First-principles data

* SiH(CH3)3 adsorbed on Mo(110) precovered with 8.0 Cl per nm², 1.12 nm² cell: r²SCAN+rVV10//rev-vdW-DF2 (remark: the same calculation in rev-vdW-DF2 missed its lab check on clean surfaces) adsorption energy E_ads (negative = bound) -0.39 eV
* N2 on EtCp-precovered Rh(111) (1.9 EtCp/nm²), lateral cell area: 1.57 nm²: optB88-vdW//rev-vdW-DF2 (remark: the same calculation in rev-vdW-DF2 missed its lab check on clean surfaces) adsorption energy E_ads (negative = bound) -0.65 eV